First-principles data

r2SCAN predicts that an O atom (bonded to 3 In and 1 Ga; 2.92 Å from the defect) at an O vacancy (charge 0; the missing O was bonded to 2 In and 1 Ga; nearest metals In at 1.5 Å, Ga at 1.7 Å, In at 2.5 Å, Zn at 3.2 Å and In at 3.5 Å) in low-density amorphous structure of InGaZnO4 at 5.53 grams per cubic centimetre (remark: not checked against measurements; a learned potential made the glass; with the core hole its sign may differ) has a ΔE_B(O 1s, initial state) with respect to the pristine-film O average of -0.02 eV and a defect-induced initial-state shift in the O 1s binding energy of the same atom of -0.11 eV.